Computed values

## LuCr₄Cm₃O₁₂ [#6]
r2SCAN+U results
largest spin magnetic moment in an atom-centered sphere: 6.35 μ_B

## C₁₂H₁₉NO₃ [#1]
r2SCAN+rVV10 results
elastic stiffness constant C24: -0.4 GPa
elastic stiffness constant C25: -0.5 GPa
elastic stiffness constant C26: 0.5 GPa
elastic stiffness constant C34: -2.1 GPa
elastic stiffness constant C35: -0.3 GPa
elastic stiffness constant C36: -1.4 GPa

## CaAg₄F₇ [#2]
r2SCAN meta-GGA results
number of 4d electrons per silver atom in filled states: 9.8
mean energy of the filled silver 4d states measured from the Fermi level: -1.90 eV
number of 2p electrons per fluorine atom in filled states: 5.7
mean energy of the filled fluorine 2p states measured from the Fermi level: -3.81 eV

## La₂SbP [#166]
r2SCAN+rVV10 results
number of 5d electrons per lanthanum atom in filled states: 1.9
number of 4f electrons per lanthanum atom in filled states: 0.2
mean energy of the filled lanthanum 4f states measured from the Fermi level: -1.24 eV
number of 5s electrons per antimony atom in filled states: 1.5
mean energy of the filled antimony 5s states measured from the Fermi level: -8.27 eV
number of 5p electrons per antimony atom in filled states: 3.8

## FeRu₂Ir₉ [#123]
r2SCAN meta-GGA results
Drude plasma frequency: 4.94 eV
square root of the mean-square Fermi velocity: 4.11 ×10⁵ m/s
interconnect figure of merit ρλ: 9.29 ×10⁻¹⁶ Ω m²
ħω_p,min: 4.03 eV
maximum Drude plasma frequency: 5.33 eV
product of resistivity and electron mean free path along the most favourable axis: 8.20 ×10⁻¹⁶ Ω m²

## KCrBrCl₂ [#123]
r2SCAN+U+rVV10 results
average partial charge on potassium by Bader partitioning: 0.88 e
average partial charge on chromium by Bader partitioning: 1.35 e
average partial charge on bromine by Bader partitioning: -0.72 e
average partial charge on chlorine by Bader partitioning: -0.76 e

## Hf₂Se₃ [#11]
r2SCAN meta-GGA results
bandgap calculated with spin–orbit coupling (SOC): 0.00 eV

## NiRh₆Ir [#12]
r2SCAN meta-GGA results
minimum nickel–rhodium bond distance d_min: 2.64 Å
smallest rhodium–rhodium separation d_min: 2.64 Å
minimum rhodium–iridium bond distance d_min: 2.67 Å

## monoclinic zinc tungstate
r2SCAN meta-GGA results
average partial charge on zinc by Bader partitioning: 1.46 e
average partial charge on tungsten by Bader partitioning: 3.11 e
average partial charge on oxygen by Bader partitioning: -1.14 e

## Rb₃Ce₂PaTe₆ [#12]
r2SCAN+rVV10 results
density of electronic states at ε_F: 0.66 per eV per atom

## Bi₃In₅O₁₂ [#230]
HSE06 hybrid DFT results
calculated smallest valence-to-conduction band separation at the same k-point: 3.74 eV
bandgap calculated with spin–orbit coupling (SOC): 3.25 eV
calculated smallest direct gap including spin–orbit coupling (SOC): 3.37 eV

## high-temperature cubic rubidium perchlorate
r2SCAN meta-GGA results
average partial charge on rubidium by Bader partitioning: 0.93 e
average partial charge on chlorine by Bader partitioning: 3.28 e
average partial charge on oxygen by Bader partitioning: -1.05 e

## V₅Ga₄ [#139]
r2SCAN meta-GGA results
formation energy: -0.2 eV per atom

## KBeAs [P-6m2]
r2SCAN meta-GGA results
minimum beryllium–arsenic bond distance d_min: 2.24 Å
minimum potassium–beryllium bond distance d_min: 3.44 Å

## SrSnSe₂ [#26]
r2SCAN+rVV10 results
number of 5s electrons per tin atom in filled states: 1.8
barycentre of the filled part of the Sn 5s band referenced to the valence band edge E_v: -6.16 eV
number of 5p electrons per tin atom in filled states: 2.0
number of 4p electrons per selenium atom in filled states: 4.9
barycentre of the filled part of the Se 4p band referenced to the valence band edge E_v: -2.66 eV

## Ca2ZnGa3 [Cm]
r2SCAN meta-GGA results
imaginary part of the dielectric constant due to interband transitions at 0.5 eV: 20
imaginary part of the dielectric constant due to interband transitions at 0.75 eV: 20
imaginary part of the dielectric constant due to interband transitions at 1 eV: 31
imaginary part of the dielectric constant due to interband transitions at 1.25 eV: 19
imaginary part of the dielectric constant due to interband transitions at 1.5 eV: 19
imaginary part of the dielectric constant due to interband transitions at 2 eV: 25